{"formula": "gas-phase ion-pair formation e⁻ + Nb(NtBu)(NEt2)3 → Nb(NtBu)(NEt2)2⁻ + NEt2⁺ (rearranged) + e⁻", "xc": "ωB97M-V//ωB97X-D3(BJ)", "remark": "not checked against measurements", "0 K thermochemical limit for the reaction [eV]": 8.16}
{"formula": "aqueous cleavage of the Sn-O bond of Sn(OH)3-OIn(OH)2(H2O) (a cluster model of an oxide of In, Ga, Zn or Sn, such as IGZO or ITO) by water", "case": "hydrolysis in pure water, 3 additional explicit water molecules", "xc": "r2SCAN-D4/SMD//B3LYP-D4", "remark": "this method missed its lab check; the metal has fewer neighbors than in many solids, so may react far more easily than its film; the metal may hold too few waters; ωB97M-V's barriers on metals are below measured ones; forms with a further bridge, which can be much lower, were left out", "ΔG‡ at 25 °C (maximum rise in G from the reactants or any prior minimum) [kJ mol⁻¹]": 49.2, "log10 of the pseudo-first-order Eyring rate constant per bond in s⁻¹ at 25 °C in pure water": 4.2}
{"formula": "atomic F adsorbed on dried amorphous SiO2, with strained, exposed Si and 1.4 free OH per nm²", "case": "θ = 0.69 nm⁻²", "xc": "ωB97M-V//r2SCAN+rVV10", "remark": "the same calculation in r2SCAN+rVV10 missed its lab check; one small patch, and a learned potential made the glass; the surface is metastable, as it has a lower form", "binding energy to the surface (negative if bound) [eV]": -2.58, "energy of adsorption from half an isolated F₂ molecule [eV]": -1.77}
{"formula": "amorphous 2:3:1 indium-gallium-zinc oxide", "case": "H atom (neighbours In at 1.79 Å (which has 4 O), In at 2.06 Å (5 O); nearest O at 2.49 and 2.63 Å) at interstitial H (charge -1; as H on metal; nearest metals In at 1.8 Å, In at 2.1 Å, Ga at 2.9 Å, In at 3.0 Å and Ga at 3.4 Å)", "xc": "HSE06 on r2SCAN geometries", "remark": "such values missed their lab check, which had only other elements; a learned potential made the glass; usually not the lowest form at this charge", "C_Q(²H) [MHz]": 0.065, "η (EFG)": 0.11}